Simulation summary

WMo$_{3}$Te$_{8}$ (space group #44), +2.4% uniaxial strain along [010]
functional: DFT (PBE)
computed band gap: 0.75 eV

CdFeSTe (space group #47)
functional: r2SCAN meta-GGA
density of states within about 0.4 eV of the Fermi level: 0.635 states/eV per atom
largest spin moment on one atom: 3.264 μB